Computed values

monoclinic Ir4Si5(001) contact to tetragonal Cu2CdSiTe4(001)
functional: r2SCAN+rVV10 with HSE06 band edges
remark: this method failed a lab check: a barrier's change between two metals on one substrate
n-type SBH: 0.290 eV
p-type SBH: 0.850 eV

P63mc Al4SiC4(10-10) on P63mc ZnO(10-10)
functional: r2SCAN+rVV10 with HSE06 band edges
valence band discontinuity ΔE_v (positive if higher in Al4SiC4): 1.90 eV
conduction band discontinuity ΔE_c (positive if higher in Al4SiC4): 1.31 eV

cubic Ir(110)/tetragonal Sr2TiO4(001) interface, fit 2
functional: r2SCAN+rVV10
remark: this method failed a lab check: work of separation
W_sep: 1.92 J m-2

cubic FeCo(110)/orthorhombic CrB4(100) interface
functional: r2SCAN+rVV10
W_sep: 5.21 J m-2
shortest distance across the interface: 1.94 Å
contact potential difference Φ(FeCo) − Φ(CrB4): 0.543 eV

Pm-3m YB6(110) on Fm-3m Cu(110), fit 3
functional: r2SCAN+rVV10
W_sep: 2.67 J m-2
shortest distance across the interface: 1.96 Å
contact potential difference Φ(YB6) − Φ(Cu): 0.972 eV

rhombohedral Bi3Se4(0001)/tetragonal TaAs(103) interface
functional: r2SCAN+rVV10
W_sep: 0.704 J m-2
shortest distance across the interface: 2.57 Å
contact potential difference Φ(Bi3Se4) − Φ(TaAs): -0.0513 eV

cubic Ta(100)/orthorhombic Y3TaO7(010) interface
functional: r2SCAN+rVV10
shortest distance across the interface: 2.12 Å
interface dipole barrier: 0.431 eV

tetragonal WO3(001)/cubic Ca2Ta2O7(100) heterostructure
functional: r2SCAN+rVV10 with HSE06 band edges
valence band discontinuity ΔE_v (positive if higher in WO3): -1.32 eV
conduction band discontinuity ΔE_c (positive if higher in WO3): -3.36 eV

cubic Ge(110)/tetragonal Ba2SnO4(001) heterostructure, fit 2
functional: r2SCAN+rVV10 with HSE06 band edges
valence band discontinuity ΔE_v (positive if higher in Ge): 3.31 eV
conduction band discontinuity ΔE_c (positive if higher in Ge): -0.441 eV

tetragonal CaGeN2(110)/trigonal Pr2O3(0001) heterostructure
functional: r2SCAN+rVV10 with HSE06 band edges
remark: 4f levels left out
valence band discontinuity ΔE_v (positive if higher in CaGeN2): 1.24 eV
conduction band discontinuity ΔE_c (positive if higher in CaGeN2): 0.0508 eV

2D heterostructure GeI2/GaTe
functional: r2SCAN+rVV10
binding energy per unit area: 10.8 meV/Å^2
interlayer distance d: 3.80 Å
interfacial dipole step ΔV: -0.0328 eV

2D heterostructure ZrSe3/BiITe
functional: r2SCAN+rVV10 with HSE06 band edges
conduction band discontinuity ΔE_c (positive if higher in ZrSe3): 0.0563 eV

cubic Cu(111)/orthorhombic As2O5(101) interface
functional: r2SCAN+rVV10
shortest distance across the interface: 1.94 Å
interface dipole barrier: -1.20 eV

Fe(110) on TiO2(100) (rutile structure)
functional: r2SCAN+rVV10
remark: this method failed a lab check: a work of adhesion's change between two substrates
W_sep: 1.82 J m-2
work of adhesion (lesser of the work of separation and twice the metal surface energy): 1.82 J m-2
contact angle θ: 111 deg

trigonal PtTe2(0001) contact to tetragonal AlInAs2(100) [zincblende (110)]
functional: r2SCAN+rVV10 with HSE06 band edges
remark: this method failed a lab check: a barrier's change between two metals on one substrate
n-type SBH: 0.596 eV
p-type SBH: 0.802 eV

cubic Au(111) contact to rhombohedral Al4C3(0001)
functional: r2SCAN+rVV10 with HSE06 band edges
remark: this method failed a lab check: a barrier's change between two metals on one substrate
n-type SBH: 1.32 eV
p-type SBH: 0.824 eV

tetragonal La2BiO2(101)/cubic HfO2(111) interface
functional: r2SCAN+rVV10
remark: this method failed a lab check: work of separation
W_sep: 1.03 J m-2

rhombohedral CuInO2(11-20)/hexagonal MoSe2(0001) interface
functional: r2SCAN+rVV10
W_sep: 0.576 J m-2
shortest distance across the interface: 2.79 Å
interface dipole barrier: 0.0113 eV

cubic Pt(111)/cubic HoRh(100) interface, fit 4
functional: r2SCAN+rVV10
W_sep: 4.84 J m-2
shortest distance across the interface: 2.68 Å
contact potential difference Φ(Pt) − Φ(HoRh): 2.23 eV

R-3m RbSmSe2(11-20) on R3m InSe(0001)
functional: r2SCAN+rVV10 with HSE06 band edges
remark: 4f levels left out
valence band discontinuity ΔE_v (positive if higher in RbSmSe2): 0.411 eV
conduction band discontinuity ΔE_c (positive if higher in RbSmSe2): 1.80 eV

2D heterostructure arsenene/SnSb2Te4
functional: r2SCAN+rVV10 with HSE06 band edges
remark: this method failed a lab check: barrier for holes
valence band discontinuity ΔE_v (positive if higher in SnSb2Te4): 0.673 eV

ZrC on AlGaAs2(110)
functional: r2SCAN with HSE06 band edges
remark: this method failed a lab check: a barrier's change between two contacts on one III–V crystal; this method failed a lab check: a barrier's change between two nitrides or other such compounds on Si or Ge
n-type SBH: 0.622 eV
p-type SBH: 1.12 eV

cubic Th(110)/4H SiC(11-20) interface, fit 3
functional: r2SCAN+rVV10
shortest distance across the interface: 2.32 Å
interface dipole barrier: -1.80 eV

rhombohedral BaTiO3(11-20)/tetragonal Mg2NF(001) interface
functional: r2SCAN+rVV10
W_sep: 0.797 J m-2
shortest distance across the interface: 1.98 Å
interface dipole barrier: -0.149 eV